DFT results

| formula | system | theory | remark | ¹⁷O quadrupole coupling constant (C_Q) [MHz] | quadrupolar asymmetry parameter ηQ |
|---|---|---|---|---|---|
| glassy InGaZnO₄ | O atom (neighbours Ga at 1.79 Å (which has 4 O), Zn at 1.98 Å (3 O), In at 2.11 Å (6 O); 3.61 Å from the defect) at an O vacancy holding one H (charge -1; as H on metal; the missing O was bonded to 1 In, 1 Ga and 2 Zn; nearest metals Ga at 2.0 Å, In at 2.1 Å, Zn at 2.3 Å, Zn at 2.4 Å and In at 3.6 Å) | LAK on r2SCAN geometries | such values missed their lab check; a learned potential made the glass; it may ionize in a larger cell; metals trap two of the electrons, and in HSE06 such forms are almost never as stable as charge +1 | 4.19 | 0.83 |